DFT results

According to r2SCAN+rVV10, the reaction O-H* + O-SiH2Cl* → (O)2SiH2* + HCl (later ligand exchange; following O-H* + SiH2Cl2 → O-SiH2Cl* + HCl; the grafted Si is bonded to one O of the surface) on OH-terminated α-Al$_2$O$_3$(0001) with a bridging-OH coverage of 15.3 per nm² (1.37 nm² cell) has a zero-point correction to the activation barrier of -0.03 eV and a zero-point correction to the reaction energy (to the separated products) of -0.15 eV. According to RPBE//rev-vdW-DF2, the CH$_2$CHO + O → CH$_2$CO + OH reaction with all species adsorbed on Ru(0001) has an activation barrier from the separately adsorbed reactants of 1.34 eV. At the transition-state theory on ωB97M-V//PBE0-D3(BJ) level, the gas-phase reaction AsH2(CF3) → AsH + CHF3 (remark: not checked against measurements; the products need a change of spin) shows a log10 of the high-pressure rate constant in s⁻¹ (200 °C) of -14.2, a log10 of the high-pressure rate constant in s⁻¹ (300 °C) of -9.3 and a log10 of the high-pressure rate constant in s⁻¹ (400 °C) of -5.9. At the PBEsol ΔSCF on r2SCAN+rVV10 geometries level, an O atom (in C5HF6O2; bonded to C, and to Hf of the surface; one of 2 alike) of reacted hexafluoroacetylacetone (enol) (split into C5HF6O2 (on Hf) and H (on O)) on clean ($\bar{1}$11)-oriented monoclinic HfO$_2$ surface (coverage 0.76 per nm²) (remark: its lab check passed, but had no case like this; other products may be lower; less sure, as electrons probably drifted into a level that the hole pulls down) shows a core-level O 1s binding energy (from the vacuum level of the adsorbate-free surface, calibrated to one measured line) of 537.42 eV and a core-level O 1s binding-energy shift (relative to the substrate's own line) of 1.77 eV. At the r2SCAN+rVV10 level, a C atom (bonded to 3 H and Al; one of 2 alike) of intact adsorbed AlMe2Cl on AlN(0001), with NH2 on three in four of the top Al atoms and NH3 on the rest (coverage 1.00 per nm²) (remark: the slab has an unscreened polarization field) shows a shortest bond length C-H of 1.09 Å, a longest bond length C-H of 1.10 Å, a bond length C-Al of 1.97 Å and a height above the adsorbate-free surface's top heavy atom of 2.8 Å. According to r2SCAN + transition-state theory with a kT/h prefactor, Si DB with Si_2O backbonding near the interface of HfO$_2$/SiO$_2$/Si(001) (0.5 Å into the Si from interface 4, the lower (001) face of Si against SiO2, total charge +1, reaction: Si-H + H in a bond of the channel → bare Si + H2) (remark: one path at one site in one model; the same calculation in HSE06 missed its lab check) has a log10 of the zero-point-corrected forward rate per second (at 125 °C) of -1.1, a log10 of the zero-point-corrected forward rate per second (at 400 °C) of 4.8, a log10 of the zero-point-corrected reverse rate per second (at 125 °C) of 2.4 and a log10 of the zero-point-corrected reverse rate per second (at 400 °C) of 6.9. At the RPBE level, interstitial F segregated to the RuAl(110)/TiN(111) interface with N termination of the TiN (one solute atom per 1.64 nm², matched at 13:21 surface cells, rotated by 11.3°, TiN strained by 1.7% and -1.2%) (remark: the same calculation in r2SCAN missed its lab check; an idealized interface, with no sites tried inside the TiN; a lower, rearranged form isn't counted) shows a Rice-Wang change in the work of separation per solute atom (negative if embrittling) (solute on the RuAl fracture surface) of -2.86 eV. According to r2SCAN+rVV10, polar orthorhombic Hf$_{0.5}$Zr$_{0.5}$O$_2$ (space group 29) with a cation-site Ce fraction of 6.25% ((111) film at -2% biaxial strain, one quasi-random Hf15Zr15Ce2O64 cell, uniform polarization reversal with oxygen crossing the cation planes, through Pbcm) (remark: not checked against measurements) has a switching barrier of 129.7 meV per formula unit, an energy of the reversed state relative to the start, with the dopants left in place of 5.8 meV per formula unit, a spontaneous polarization (half the charge switched along c) of 66.4 μC/cm² and a spontaneous polarization (normal to the film) of 39.6 μC/cm². According to LAK + Boltzmann transport with a constant mean free path, InMo$_6$S$_8$ in R$\bar{3}$ (r2SCAN structure) (remark: the same calculation in r2SCAN missed its lab check; the mean Hall coefficient's sign depends on the scattering that is assumed) has an ordinary weak-field Hall coefficient at 295 K (negative if electron-like) (field along a) of 3.76 ×10⁻¹⁰ m³/C, an ordinary weak-field Hall coefficient at 295 K (negative if electron-like) (field along c) of 15.7 ×10⁻¹⁰ m³/C and an ordinary weak-field Hall coefficient at 295 K (negative if electron-like) (averaged over directions) of 7.75 ×10⁻¹⁰ m³/C. According to optB88-vdW//PBE0-D3(BJ), the gas-phase reaction WOCl4 → WCl4 + O (remark: not checked against measurements) has a reaction enthalpy at 298 K of 653.1 kJ/mol. At the r²SCAN level, an O atom (bonded to 3 Ga; 2.97 Å from the defect) at interstitial H (charge -1; as a hydroxyl; nearest metals Ga at 2.4 Å, Ga at 2.4 Å, Ga at 2.8 Å, Ga at 3.0 Å and Ga at 3.3 Å) in amorphous Ga$_2$O$_3$ (remark: not checked against measurements; a learned potential made the glass; metals trap two of the electrons, and in HSE06 such forms are almost never as stable as charge +1; includes a lasting rearrangement of the glass; without the cell's charged background, about 0.2 eV higher per unit of positive charge; with the core hole its sign may differ) shows an initial-state O 1s binding-energy shift (relative to its element's mean in the defect-free film) of -0.40 eV and an initial-state O 1s binding-energy shift (relative to the same atom without the defect) of -0.42 eV. At the r2SCAN+rVV10 level, the reaction Si-Si + NH3 → Si-NH2 + H-Si of one molecule with one Si-Si bond in amorphous Si$_{44}$O$_{66}$ (SiOₓ, x = 1.5) (at one 2.42 Å bond picked for a low transition state, with the attacked Si bonded to 2 O and 2 Si, and the leaving Si to 2 O and 2 Si at angles of 101°, 105° and 125° to the bond) (remark: this method missed its lab check on reaction energies; the glass is a bond-switching model) shows a free energy of reaction (each gas at 1 bar, 25 °C) of 0.14 eV, a free energy of reaction (each gas at 1 bar, 400 °C) of 0.78 eV and a free energy of reaction (each gas at 1 bar, 900 °C) of 1.57 eV. According to HSE, interstitial carbon ($\mathrm{C_{i}}$) diffusion in anatase (TiO$_2$) (path: the lowest for long-range travel, charge +4) (remark: not checked against measurements) has a migration barrier of 1.24 eV, a migration volume (positive if pressure raises the barrier) of 1.6 Å³, a slope of the migration barrier with tensile biaxial strain in the (001) plane of -55 meV/%, a slope of the migration barrier with tensile strain under uniaxial stress along [100] (minimum over orientations) of -33 meV/% and a slope of the migration barrier with tensile strain under uniaxial stress along [100] (maximum over orientations) of -10 meV/%. According to LAK on r2SCAN geometries, a Zn atom (bonded to 4 O; 3.74 Å from the defect) at interstitial H (charge -1; as H on metal; nearest metals In at 1.9 Å, In at 1.9 Å, Zn at 2.9 Å, Ga at 3.1 Å and Zn at 3.7 Å) in amorphous phase of InGaZnO$_4$ (270 K/ps quench) (remark: such values missed their lab check; a learned potential made the glass; usually not the lowest form at this charge) has a quadrupole coupling C_Q of ⁶⁷Zn of -33.1 MHz. According to PBE0-D3(BJ)/SMD//B3LYP-D4, the aqueous reaction HOOCCOOH + Sn(OH)2(CH3)(OSn(OH)2(CH3)) → Sn(OH)3(CH3) + Sn(OH)2(CH3)(OC(O)(C(O)(OH))) (undissociated molecules at 1 mol/L in pure water, no explicit solvent) (remark: checked against only a few measurements) has a Gibbs energy of reaction at 25 °C of -25.6 kJ/mol. At the HSE06 on r2SCAN geometries level, the Ge primary knock-on atom (PKA) in Ge in Fd$\bar{3}$m (bonded to 4 Ge, 144-atom cell at 0 K, kicked about 3° off [100], 52° from pointing at a bonded neighbour, on a line that passes 1.9 Å from the Ge atom 1.5 Å ahead, one trajectory after a recoil of 17.2 eV) (remark: not checked against measurements) shows a potential energy over the perfect crystal's (at the trajectory's highest frame) of 15.09 eV. At the HSE level, Ga substituting for Sn in free-standing monolayer 1T-SnSe$_2$ (remark: the defect holds the carrier little better than the perfect sheet does; such values missed their lab check) shows a transition level above valence band (+2/+1) of 0.11 eV, a transition level below conduction band (+2/+1) of 1.41 eV and a transition level relative to the vacuum level (+2/+1) of -6.47 eV. At the r2SCAN+rVV10 level, the band of the umbrella of CH3 bonded to N (mixed with the antisymmetric deformation of CH3 bonded to N; 3 modes per cell) at the reacting site after the step Si-H* + Hf(NEtMe)4 → Si-Hf(NEtMe)3* + HNEtMe on Si(111), with one H on each top Si atom (1.2 nm² cell) (remark: the product may have lower forms) shows a harmonic wavenumber (intensity-weighted mean) of 1442 cm-1. At the r2SCAN+rVV10 level, Al(110) + 1.1 N/nm² (adsorbed on the bare surface) (0.90 nm² cell) (remark: from a provisional projection) shows a mean ICOHP of the intact back bonds to Al before the modification (surface Al bonded to 1 N of the added atoms) of -1.96 eV and a mean ICOHP of the intact back bonds to Al after the modification (surface Al bonded to 1 N of the added atoms) of -1.63 eV. According to CCSD(T)//ωB97X-D3(BJ), the gas-phase dissociative ionization e⁻ + BFCl2 → BFCl⁺ + Cl + 2 e⁻ (remark: not checked against measurements) has a thermochemical threshold energy at 0 K of 12.99 eV. According to LC-ωPBE-D3(BJ)/SMD//B3LYP-D4, Si-Si bond cleavage by aqueous OH⁻ in the Si(OSiH$_3$)(SiH$_3$)$_2$-SiH$_3$ cluster model of silicon beneath its native oxide (3 further explicit waters, etchant at 1 mol/L, associative path) (remark: this method missed its lab check; rough, as its top isn't a saddle) has a Gibbs energy barrier at 25 °C (largest rise from the reactants or any minimum reached first) of 52.8 kJ/mol and a log10 of the Eyring rate per bond in s⁻¹ (25 °C, 1 mol/L of etchant) of 3.5. According to PBE0-D3(BJ)//ωB97X-D3(BJ), the gas-phase dissociative electron attachment e⁻ + PMe2(NCO) → PMe(NCO)⁻ + CH3 (remark: not checked against measurements) has a thermochemical threshold energy at 0 K of 1.83 eV. At the HSE06-D3(BJ)//r2SCAN+rVV10 level, the etch step (*O)2SiF2 + HF(g) + HF(g) → (*O)SiF3 + *OH + HF(g) (HF breaking the Si-O back bond, with a second HF as the proton's relay) on amorphous SiO$_2$ surface with 4.1 fluorine atoms per square nanometer (at the Si that starts bonded to F at 1.56, F at 1.58, O at 1.60 and O at 1.61 Å, whose 1.61 Å bond breaks, 1.45 nm² cell) (remark: one edge is a state of the slab's back; one patch of a glass that a learned potential made; one site of one small amorphous model; the surface is metastable, as it has a lower form) shows a calculated gap of the thin slab with its surface states (before the step) of 7.63 eV, a highest occupied level of the slab (before the step, relative to vacuum) of -9.82 eV, a lowest unoccupied level of the slab (before the step, relative to vacuum) of -2.19 eV, a calculated gap of the thin slab with its surface states (at the transition state) of 7.62 eV, a calculated gap of the thin slab with its surface states (after the step, with any gaseous product gone) of 7.63 eV and a highest occupied level of the slab (after the step, with any gaseous product gone, relative to vacuum) of -9.71 eV. According to RPBE, an adsorbed Cu monomer on two Cu monolayers grown pseudomorphically on Ir(111) (remark: the same calculation in r2SCAN+rVV10 missed its lab check on metal adatoms; the added element's arrangement is assumed) has an adsorption energy from the free atom (negative if bound) of -2.326 eV.